Computed values

HSE06 predicts that Pd6AgBi (P4/mmm) has a computed band gap Eg of 0.00 eV. HSE06 predicts that AuCu2Zn (100) (I4/mmm) (d_slab = 3.8 Å) has a computed band gap Eg of 0.00 eV. HISS predicts that Co5RuGe2Si (Amm2) has a computed band gap Eg of 0.00 eV. HSE06 predicts that a film with its surfaces parallel to the (010) planes of AuAg4Sn (slab thickness of about 9 Å, indexed in the ordered cell, Sn atoms nearest the surface replaced with Sb) has a computed band gap Eg of 0.00 eV. optB88-vdW gives a film with its surfaces parallel to the (100) planes of Ni2AuGa (slab thickness of about 9 Å, surface indexed in the ordered cell) a computed band gap Eg of 0.00 eV. HSE06 predicts that Co2PdPtNi8 (C2/m) has a computed band gap Eg of 0.00 eV. rMS-RPBEl predicts that Sc2RhZn (110) (P4/mmm) (d_slab = 9.1 Å) has a computed band gap Eg of 0.00 eV. r2SCAN gives Mn2FePtPd8 (Cm) a computed band gap Eg of 0.00 eV. HSE06 predicts that Nb4VGa3 (101) (I4/mcm) (d_slab = 11.1 Å) has a computed band gap Eg of 0.00 eV. HSE06 predicts that Co3Cu (11-20) (R-3m) (d_slab = 4.9 Å) has a computed band gap Eg of 0.00 eV. PBEsol predicts that celestine (SrSO4) (Pnma) has a computed band gap Eg of 6.08 eV. HSE06 gives RhPtPd4 (001) (C2/m) (d_slab = 4.2 Å) a computed band gap Eg of 0.00 eV. r²SCAN+SOC gives La3IrPd2Sn3 (10-10) (P-62m) (d_slab = 13.1 Å) a computed band gap Eg of 0.00 eV. HSE06 predicts that a film with its surfaces parallel to the (110) planes of ThSe (ca. 10 Å thick, outermost thorium exchanged for lanthanum) has a computed band gap Eg of 0.00 eV. HSE06 gives the (100) surface of CaSc2Zn9 (C2/m) (12.8 Å film) a computed band gap Eg of 0.00 eV. HSE06 predicts that Y2ZnIn (Fm-3m) has a computed band gap Eg of 0.00 eV. PBEsol predicts that Ti5Zn4Al (110) (P4/mmm) (d_slab = 7.9 Å) has a computed band gap Eg of 0.00 eV. HSE06 gives the (10-10) surface of CdO (P63/m) (19.7 Å film) a computed band gap Eg of 1.32 eV. Measurements on bulk CdO (rock-salt, Fm-3m) find a band gap of 0.8 eV (298 K, indirect). v2-sregTM predicts that the (110) surface of TiWN (I41md) (6.0 Å film) has a computed band gap Eg of 0.00 eV. HSE12 predicts that ZrSnS4 (P2_1) has a computed band gap Eg of 1.79 eV. HSE12s gives the (010) surface of SrTaF7 (P21/m) (3.6 Å film) a computed band gap Eg of 8.68 eV. HSEsol gives WZnAl2 (I-4m2) a computed band gap Eg of 0.00 eV. v2-sregTM predicts that HgBi2 (10-11) (P-3m1) (d_slab = 9.4 Å) has a computed band gap Eg of 0.00 eV. HSE06 gives AgIn8 (100) (I4/mmm) (d_slab = 4.9 Å) a computed band gap Eg of 0.00 eV. LDA predicts that PdAuCu4Al6 (I4/mmm) has a computed band gap Eg of 0.00 eV. LDA gives HfPdCuGa (110) (F-43m) (d_slab = 8.8 Å) a computed band gap Eg of 0.00 eV. PBEsol gives In3AsSSe2 (100) (Pmn2_1) (d_slab = 10.3 Å) a computed band gap Eg of 0.89 eV. GW (G₀W₀@r²SCAN) predicts that cotunnite PbCl2 (001) (Pnma) (d_slab = 10.0 Å) has a computed band gap Eg of 4.82 eV. Experimentally, bulk PbCl2 (orthorhombic, Pnma) has a band gap of 4.86 eV (5 K, from n=1 and n=2 excitons, assumed hydrogenic, exciton series). PBEsol+D3 gives the (10-10) surface of Cs2InBiI6 (R-3) (10.2 Å film) a computed band gap Eg of 1.19 eV. BEEF-vdW gives SrPd4Bi2 (100) (P4_2/mnm) (d_slab = 12.3 Å) a computed band gap Eg of 0.00 eV. r2SCAN predicts that L21 TiCo2Ge has a computed band gap Eg of 0.00 eV. r²SCAN+rVV10 gives RuCoAl2 (P4/mmm) a computed band gap Eg of 0.00 eV.